Computed values

formula & symmetry & case & method & remark & result \\
\hline
Li$_{2}$NbO$_{6}$V & C2 & spin polarisation off & r2SCAN+U & - & ΔE$_{f}$ -2.6 eV per atom \\
CeFeB$_4$ & Cmmm & - & r²SCAN & - & atomic volume 10 Å^3/atom \\
BBe$_{2}$BrO$_{3}$ & C2 & - & r²SCAN & - & atomic volume 13 Å^3/atom \\
F$_{6}$Fe$_{2}$Li & P2$_{1}$ & - & r2SCAN+U & - & maximum local moment m$_{max}$ 4.03 μ_B; saturation magnetization 0.00 T; min(E$_{non}$-FM) − E$_{FM}$ -36 meV per magnetic atom \\
Li2GeTeO6 & R3 & - & GGA-PBE & - & ΔE$_{f}$ -1.5 eV per atom \\
AgSe$_{4}$Tl$_{2}$V & Fddd & - & r2SCAN+rVV10 & - & ΔE$_{f}$ -0.6 eV per atom \\
LiGdSiTe4 & Pnma & - & r²SCAN & the magnetic order is undecided & magnetic moment per atom 0.0 μB/atom \\
CsSbTe$_{3}$ & P2$_{1}$/c & - & r2SCAN+rVV10 & the crystal is unstable & exothermicity of the O$_{2}$ uptake reaction 5.04 eV per molecule \\
magnesium orthostannate & Pnma & - & r²SCAN & - & ΔE$_{f}$ -2.3 eV per atom \\
Nb$_{7}$Rh & Pm$\bar{3}$ & - & GGA-PBE & - & magnetic moment per atom 0.0 μB/atom \\
beryllium carbonate & P3$_{1}$21 & - & HSE & - & magnetic moment per atom 0.0 μB/atom \\
CaHfPt2Sb2 & P-4m2 & gap: HSE06, wavelength: 589, thickness: 500 & r²SCAN & - & calculated Kane energy at the minimum direct band gap 3.50 eV \\
Li$_{3}$Mo$_{2}$N$_{4}$ & P3m1 & - & r²SCAN & - & ΔE$_{f}$ -0.7 eV per atom \\
Cs2CrAs2 & Amm2 & - & r2SCAN+rVV10 & - & ΔE$_{f}$ -0.5 eV per atom \\
BO$_{4}$Sb & I4$_{1}$/a & - & r²SCAN & - & atomic volume 8 Å^3/atom \\
WOCl3 & P-1 & - & r2SCAN+rVV10 & - & atomic volume 23 Å^3/atom \\
LiBi3O4F2 & Cm & no spin & r²SCAN & - & ΔE$_{f}$ -1.8 eV per atom \\
CaBePH & P3m1 & - & derived from diffusion Monte Carlo on cohesion (with LDA's fixed nodes, against r2SCAN+rVV10) & - & decrease in cohesive energy E$_{coh}$ with diffusion Monte Carlo (DMC) 0.32 eV per atom \\
LaCu3Zn2 & P6/mmm & - & r²SCAN & - & magnetic moment per atom 0.0 μB/atom \\
La$_{2}$NiO$_{6}$V & P$\bar{1}$ & - & r2SCAN+U & - & maximum local moment m$_{max}$ 1.68 μ_B; saturation magnetization 0.00 T \\
CrLaN$_{3}$ & Pm$\bar{3}$m & - & GGA-PBE & - & crystal density 6.85 g/cm^3; decomposition energy ΔE$_{d}$ (compound minus competing phases) 220 meV atom⁻¹; crystal binding energy relative to isolated atoms 5.45 eV per atom; density of states at the Fermi level 0.47 per eV per atom \\
LaLu$_{3}$O$_{6}$ & R3 & - & r2SCANh & - & atomic volume 14 Å^3/atom \\
Br$_{10}$Hg$_{3}$Pb$_{4}$ & I422 & - & r2SCAN+rVV10 & - & magnetic moment per atom 0.0 μB/atom \\
HfSiTe & P4/nmm & - & r2SCAN+rVV10 & - & monolayer ionization potential 4.81 eV; vacuum-level shift from one side of a freestanding layer to the other 0.00 eV; calculated ΔE$_{g}$ (free-standing 1L − bulk) 0.00 eV; isolated-layer net areal moment density m/A 0 μB per nm²; exfoliation energy (E$_{exf}$) 27.4 meV/Å^2 \\